Calculated properties

[r²SCAN shifted to the HSE06 gap + SOC] BiAsO4 in Cmcm: index of refraction for a-polarized light (589 nm) = 2.16, refractive index nb at 589 nm = 2.13, refractive index along the c axis at 589 nm = 2.09; vs observed: BiAsO4 (tetrarooseveltite, scheelite type, I41/a): refractive index 2.2 (at 589 nm, mean index)